Computed values

Ti2Ag (I4/mmm), (101) surface, 5.6 Å film; DFT-PBEsol; near-Fermi-level density of states (DOS, window half-width ≈ 0.2 eV) 1.511 states/eV per atom
PdNi3 (R-3m); hybrid DFT (HSE06); near-Fermi-level density of states (DOS, window half-width ≈ 0.2 eV) 0.342 states/eV per atom; spin polarisation near the Fermi level -28.79 %; largest single-site spin moment (m_max) 1.078 μB
RhIn2 (111) surface (Fm-3m, #225), 7.2 Å thick layer; HISS; near-Fermi-level density of states (DOS, window half-width ≈ 0.2 eV) 0.569 states/eV per atom
Ca5Pd4Ag (110) surface (P4/mmm, #123), 7.4 Å thick layer; DFT-PBEsol; near-Fermi-level density of states (DOS, window half-width ≈ 0.2 eV) 0.368 states/eV per atom
HfZrCTe (11-20) surface (P-3m1, #164), 3.5 Å thick layer; DFT (r2SCAN); near-Fermi-level density of states (DOS, window half-width ≈ 0.2 eV) 0.779 states/eV per atom
MoRu2Al (110) surface (P4/mmm, #123), 4.2 Å thick layer; DFT (r2SCAN); near-Fermi-level density of states (DOS, window half-width ≈ 0.2 eV) 0.718 states/eV per atom
Ta2AlC MAX phase (10-10) surface (P63/mmc, #194), 10.6 Å thick layer; DFT-PBEsol; near-Fermi-level density of states (DOS, window half-width ≈ 0.2 eV) 0.475 states/eV per atom
ScPt3Ga3 (10-11) surface (R-3, #148), 11.0 Å thick layer; DFT-PBEsol; near-Fermi-level density of states (DOS, window half-width ≈ 0.2 eV) 0.393 states/eV per atom